Simulation summary

| Crystal | System | Theory | Remark | Bader charge on the reacting Cu atom in the transition state [e] | Bader charge on the reacting Hf atom in the transition state [e] | Bader charge on the reacting Cl atom in the transition state [e] |
|---|---|---|---|---|---|---|
| bare Cu(111) | reaction HfCp2Cl2 → Hf(C5H5)2Cl* + Cl* (HfCp2Cl2 = dichlorobis(cyclopentadienyl)hafnium) at a full inhibitor layer of butanethiol (bound by BuSH → C4H9S* + ½ H2; 6.1 per nm²), less one molecule per cell,, 1.48 nm² cell | r²SCAN+rVV10 | a surface atom is drawn up, over an unknown barrier; an unconfirmed saddle; its electronic state is in doubt; the inhibitors move aside, over an unknown barrier | 0.47 | 1.94 | -0.71 |